First-principles data

* reaction Zr(CH3O)(MeCp)2(CH3)* + H* → Zr(CH3O)(MeCp)(CH3)* + MeCpH* on Si-terminated ZrSi2(021) (axes c < a < b), MeCpH: 1-methylcyclopentadiene: harmonic transition-state theory on r²SCAN+rVV10//rev-vdW-DF2 (remark: the same calculation in rev-vdW-DF2 missed its lab check on barriers; the path may rise further; only an estimate, as no saddle converged) 200 °C forward rate constant per site at unit coverages, log10(k/s⁻¹) -12.4, 300 °C forward rate constant per site at unit coverages, log10(k/s⁻¹) -7.9, 400 °C forward rate constant per site at unit coverages, log10(k/s⁻¹) -4.7, lg(k_rev/s⁻¹) at 300 °C, site-normalised, unit coverages -10.6
* θ-aluminum(III) oxide (space group C2/m), N substitutional on O complexed with a N substitutional on O, charge +1, spin 1/2, on the O site with 3 Al at a mean 1.79 Å and the O site with 3 Al at a mean 1.79 Å, about C2h symmetry, nucleus: Al with 3 O at 1.73 to 1.76 Å and 1 N at 1.99 Å, 1.99 Å from the atom with the most spin, mean of 4 alike: PBEsol on HSE06 geometries (remark: this charge is never the stable one; the isotropic part lacks core polarization) isotropic ²⁷Al HFCC 46.6 MHz, ²⁷Al anisotropic hyperfine constant b (A∥ = a + 2b) 7.08 MHz
* interstitial Cl in amorphous Ga-Zn oxide (Ga:Zn = 1:1), mean over sites, Fermi level at the conduction band minimum, against ½Cl2: HISS (remark: a learned potential made the glass; not checked against measurements) defect formation energy E^f[X^q] for q = -1 -1.89 eV
* amorphous In-Zn mixed oxide with a molar In-to-Zn ratio of 1:5, Zn atom (bonded to 4 O at 1.96 to 2.03 Å), pristine, quenched model 5: HSE06 on r²SCAN geometries (remark: such values missed their lab check; a learned potential made the glass; the sign means little, as η is near 1) C_Q(⁶⁷Zn) 7.4 MHz
* NH2- and H-passivated Si(100)-2×1 (one of each per dimer, NH2 lining one side of the row and H the other), F atom (in C5H2F6O2; bonded to C; one of 6 alike) of reacted hexafluoroacetylacetone (enol) (inserted into a surface Si-Si bond), adsorbate coverage of 0.85 per nm²: r²SCAN+rVV10 (remark: other products may be lower) bond length d(F-C) 1.34 Å, height z (z = 0 at the top heavy atom of the adsorbate-free surface) 2.1 Å
* a shorted capacitor of polar (Pca21) Hf0.5Zr0.5O2 (001) between Mo(110) electrodes, 8 cation planes thick, ordered alloy, bcc Mo strained to fit the film, abrupt single-domain model, polarization counted from cubic fluorite, polarized from bottom to top, with one added H atom between cation planes 7 and 8 from the bottom, one per 79 Å², neutral cell: r²SCAN+rVV10 (remark: not checked against measurements) post-relaxation distance from the extra H to its nearest Zr 2.13 Å, post-relaxation distance from the extra H to its nearest O 2.32 Å, post-relaxation distance from the extra H to its nearest Hf 2.03 Å
* reaction of BBr3 with HN(CH3)2 to form BBr2N(CH3)2 and HBr in the gas phase: transition-state theory with Eckart tunneling on PBE0-D3(BJ)//ωB97X-D3(BJ) (remark: the same calculation in ωB97M-V missed its lab check on rates; overstated, as the saddle lies below the reactants) decadic logarithm of the reaction rate constant in cm³ per molecule per second at 100 °C in the high-pressure limit -10.6, decadic logarithm of the reaction rate constant in cm³ per molecule per second at 200 °C in the high-pressure limit -11.5, decadic logarithm of the reaction rate constant in cm³ per molecule per second at 300 °C in the high-pressure limit -12.1, decadic logarithm of the reaction rate constant in cm³ per molecule per second at 400 °C in the high-pressure limit -12.4
* cubic boron nitride, C substitutional on N, μ_tot(q = 0) = 1 μB, μ_tot(q = -1) = 0 μB: HISS (remark: such values missed their lab check) reorganization energy in charge state 0, from the optimized geometry of charge state -1 0.85 eV, Huang-Rhys parameter for charge state 0, from the relaxed geometry of charge state -1 7.2, ħω_eff, charge state q = 0, along the 0/-1 configuration coordinate 112 meV, reorganization energy in charge state -1, from the optimized geometry of charge state 0 1.13 eV, Huang-Rhys parameter for charge state -1, from the relaxed geometry of charge state 0 7.7, ħω_eff, charge state q = -1, along the 0/-1 configuration coordinate 145 meV
* zirconium(IV) carbide (space group Fm-3m), solute Sn atoms, chemical potentials bounded by the elemental phases or spontaneous vacancy formation, competing compounds not considered: RPBE on r²SCAN geometries (remark: the same calculation in r2SCAN missed its lab check) equilibrium Ea for C-vacancy-assisted diffusion from the ground-state site, Zr-rich 2.73 eV, activation energy for C-vacancy-mediated diffusion at equilibrium under C-rich conditions, referenced to the most stable site 5.36 eV
* amorphous In-Zn mixed oxide with a molar In-to-Zn ratio of 5:1, O atom (bonded to 4 In; 3.90 Å from the defect) at interstitial H (charge +1; as a hydroxyl; nearest metals In at 2.7 Å, Zn at 2.7 Å, In at 2.8 Å, In at 2.9 Å and In at 3.2 Å): r2SCAN (remark: such values missed their lab check; a learned potential made the glass; includes a lasting rearrangement of the glass) nuclear quadrupole coupling constant C_Q of ¹⁷O -2.03 MHz, EFG asymmetry parameter η 0.34
* amorphous Ga-Zn mixed oxide with a molar Ga-to-Zn ratio of 2:1, O atom (bonded to 1 Ga and 2 Zn; 2.10 Å from the defect) at an O vacancy with one H 3.6 Å away (charge -1; as H on metal; the missing O was bonded to 2 Ga and 1 Zn; the metals nearest to the vacant site are Ga at 1.5 Å, Ga at 1.6 Å, Zn at 2.1 Å, Ga at 3.2 Å and Ga at 3.2 Å): r2SCAN (remark: such values missed their lab check; a learned potential made the glass; metals trap two of the electrons; includes a lasting rearrangement of the glass) nuclear quadrupole coupling constant C_Q of ¹⁷O 4.32 MHz, EFG asymmetry parameter η 0.58
* β-Ga2O3 (space group C2/m), In on Ga's site next to Li on Ga's site, charge -1, spin 1/2, on the Ga site with 4 O at a mean 1.84 Å and the Ga site with 6 O at a mean 2.00 Å, about C1 symmetry, nucleus: Ga with 6 O at 1.92 to 2.07 Å, 1.98 Å from the atom with the most spin: HSE06 Voronoi spin population of the atom -0.007 electrons, atomic s spin population ρs (PAW sphere) -0.004 electrons, site-projected net spin of p character (PAW sphere) -0.007 electrons
* monoclinic zirconium(IV) oxide, Pt substitutional on Zr, charge -3, spin 1/2, about C1 symmetry, nucleus: O with 2 Zr at 1.97 to 2.06 Å and 1 Pt at 2.21 Å, 2.21 Å from the atom with the most spin: DD-PBE0 on HSE06 geometries (remark: this charge is never the stable one) isotropic ¹⁷O HFCC -89.9 MHz, A_dip(¹⁷O) (A∥ = A_iso + 2A_dip) -10.6 MHz, oxygen-17 quadrupole coupling constant (QCC) -2.15 MHz, Voronoi spin population of the atom 0.082 electrons
* single C atom inserted into amorphous Ti35Al15N50, in one cell, at the most stable site, with nearby atoms Ti 1.95, Al 1.97, Ti 2.08, Ti 2.22, Ti 2.32, Ti 2.48 Å away: r2SCAN (remark: a learned potential made the glass) ν_min of the three C modes (host fixed) 407 cm⁻¹, rigid-host ν_vib(C) for the middle of the three modes 516 cm⁻¹, wavenumber of the highest of three localised carbon modes in a rigid host 777 cm⁻¹
* Li/Zr co-doped zinc-blende GaN (12.5% Li and 25% Zr, as fractions of cation sites), cell and ions relaxed to zero stress, single Ga30Zr12Li6N48 SQS cell: LDA (remark: not checked against measurements) lattice constant a 4.586 Å
* HfZrO4 (space group Pc), Mn on Hf's site, polar orthorhombic phase, Hf and Zr in alternate (001) planes, charge +1, spin 2, about C1 symmetry, nucleus: Hf with 7 O at 2.02 to 2.35 Å, 3.32 Å from the atom with the most spin: PBEsol on HSE06 geometries (remark: a state with opposed spins is lower; the ground state is unsure) Voronoi spin population of the atom 0.003 electrons
* amorphous In-Zn oxide (In:Zn = 1:1), O atom (bonded to 3 In and 1 Zn; 2.93 Å from the defect) at an O vacancy (charge +2; the missing O was bonded to 2 In and 2 Zn; nearest metals Zn at 2.1 Å, In at 2.3 Å, Zn at 2.5 Å, In at 3.0 Å and In at 3.6 Å): r2SCAN (remark: such values missed their lab check; a learned potential made the glass; includes a lasting rearrangement of the glass) nuclear quadrupole coupling constant C_Q of ¹⁷O -3.29 MHz, EFG asymmetry parameter η 0.62
* AlSb (space group F-43m), O on Sb's site at the Al core of the 30° Shockley partial, Burgers vector 1/6⟨112⟩, line along ⟨110⟩, glide plane (111), core structure: glide set, with its core atoms paired along the line, one defect per 17.5 Å of line: HSE06 on r²SCAN geometries (remark: not checked against measurements) most stable charge state at the dislocation core with the Fermi level at mid-gap 1 e, lowest-formation-energy charge state in the bulk crystal, EF at midgap -1 e, charge transition level ε(+1/-1) in the bulk, relative to the VBM 0.74 eV
* HCl-mediated Ge–O bond scission in the GeO model cluster Ge(OH)-OGeOH in water, 1 M pre-complexed etchant, +3 explicit H2O, associative route: PBE0-D3(BJ)/SMD//B3LYP-D4 (remark: this method missed its lab check; no saddle was found, so a constrained structure stands in for it) Gibbs free energy of the first transition state (Ge-O bond formation) relative to the separated reactants at 25 °C 13.2 kJ mol⁻¹
* wurtzite gallium mononitride, Al substitutional on Ga complexed with a native N interstitial, charge-state-specific ground-state geometry: DD-r²SCAN (remark: not checked against measurements) charge-state transition level (0/+) referenced to the VBM 2.18 eV, pressure coefficient of ε(+1/0) − EV -13 meV/GPa, pressure coefficient of EC − ε(+1/0) 51 meV/GPa
* amorphous InGaZnO4 with 6.9 OH per nm², band of the O-H stretch of OH bonded to Ga and In (2 modes per cell) at the reacting site before the step O-H* + AlMe3 → O-AlMe2* + CH4, 1.2 nm² cell: PBEsol (remark: not checked against measurements; one small patch, and a learned potential made the glass; rough, from few k-points) per-cell infrared absorption intensity summed over x and y in the surface plane 51 km/mol
* amorphous In-Ga-Zn-O (In:Ga:Zn = 4:1:1), O atom (bonded to 4 In; 3.57 Å from the defect) at an O vacancy (charge +2; the missing O was bonded to 3 In and 1 Ga; nearest metals Ga at 2.3 Å, In at 2.6 Å, In at 2.6 Å, In at 2.6 Å and Zn at 2.7 Å): LAK on r²SCAN geometries (remark: such values missed their lab check; a learned potential made the glass) nuclear quadrupole coupling constant C_Q of ¹⁷O 2.60 MHz
* 4H-SiC(11-20) (rest of the surface covered with H), reaction SiH2(g) + CH3* → CH2(SiH3)* (insertion in a surface bond) at a surface Si atom, H adsorbed on a neighboring C atom, simulation cell of 1.07 nm²: HSE06-D3(BJ)//r²SCAN+rVV10 with a CCSD(T) cluster correction (remark: not checked against measurements) adsorption energy prior to reaction (negative values indicate binding) -0.38 eV, energy change on forming the product from the separated reactants -2.63 eV
* Ru(10-10) with 6.5 Cl per nm² on its terrace, etch step *RuO3 + *Cl → RuO3Cl(g) (the Ru is an adatom, and takes Cl from the terrace), 0.92 nm² cell: rev-vdW-DF2//r²SCAN+rVV10 (remark: not checked against measurements; its electronic state is in doubt; r2SCAN+rVV10's magnetism here may be an artefact; the open-shell product is less sure) E_rxn to the isolated products 5.13 eV, E_des(product) 5.64 eV, E_des of the product from its lowest-energy adsorbed state found 5.89 eV
* As substituting for Si at the metastable form of the coincidence interface of Si-terminated NiSi2(111) with N-terminated TiN(111), one solute atom per 0.88 nm², matched at 7:12 surface cells, rotated by 10.9°, TiN strained by -2.8% and -2.8%: r2SCAN (remark: this method missed its lab check; an idealized interface, with no sites tried inside the TiN; the clean interface may be only metastable; the fracture surfaces are metastable; the conductor would break within itself first) Rice-Wang strengthening energy per solute atom (positive = strengthening, negative = embrittling), solute remaining on the NiSi2 surface -1.59 eV, ΔW_sep (solute on the NiSi2 fracture surface) -0.29 J/m2
* COOH(ads) → CO(ads) + OH(ads) on NiAl(100) with Al termination: optB88-vdW//rev-vdW-DF2 (remark: not checked against measurements) energy of reaction with all species adsorbed separately -1.42 eV
* amorphous In-Zn mixed oxide with a molar In-to-Zn ratio of 1:2, Zn atom (bonded to 4 O; 2.91 Å from the defect) at an O vacancy holding one H (charge +1; as H on metal; the missing O was bonded to 2 In and 2 Zn; nearest metals Zn at 1.9 Å, In at 2.3 Å, Zn at 2.6 Å, In at 2.7 Å and Zn at 3.1 Å): LAK on r²SCAN geometries (remark: such values missed their lab check; a learned potential made the glass; the sign means little, as η is near 1) C_Q(⁶⁷Zn) -16.3 MHz
* CH3 adsorbate on the Si termination of NbSi2(10-12) with an existing CH3O adlayer (7.8 CH3O nm⁻²), in-plane cell area 1.53 nm²: rev-vdW-DF2 (remark: the surface itself rearranges; the layer rearranges into a higher form than its reference, and a lower one may exist) sum of net atomic Bader charges over the adsorbate -0.65 e, change in work function due to adsorption 0.02 eV, upper end of the adsorbate's harmonic vibrational spectrum 3098 cm⁻¹
* post-reaction complex of the gas-phase protolysis MoH(O)2I + H2 → MoH2(O)2 + HI, multiplicity = 1: ωB97X-D3(BJ) hydrogen–iodine distance for the bond that the reaction forms 1.62 Å, H-I Mayer bond order (bond formed by the reaction) 0.95
* zinc-blende InP (space group F-43m), S on P's site next to a vacancy of In, charge 0, spin 1, about Cs symmetry: PBEsol on HSE06 geometries (remark: such values missed their lab check; the ground state is unsure; not corrected for spin contamination; values under 150 MHz may be the supercell's) DSS -714 MHz, absolute value of the rhombic ZFS parameter E (spin-spin part) 137 MHz
* monoclinic hafnium(IV) oxide (space group P2_1/c), In substitutional on Hf complexed with a Nb substitutional on Hf, μ_tot(q = 0) = 0 μB, μ_tot(q = -1) = 1 μB: DD-r²SCAN + one-dimensional multiphonon theory with HSE06 coupling (remark: such values missed their lab check badly, and real capture can be far faster) direct multiphonon electron capture cross-section at 300 K, charge state 0 7.4e-18 cm²
* interstitial In near the interface of amorphous SiO2 on amorphous InGaZnO4 (model 2), 3.7 Å into the amorphous SiO2 from interface 2, bonded to 4 O at charge +3, bonded to 1 O at charge +1: r2SCAN (remark: one site in one model; shallow levels aren't counted; includes a wider rearrangement of the stack) stable charge q between the valence and conduction band edges of a-InGaZnO4 3 e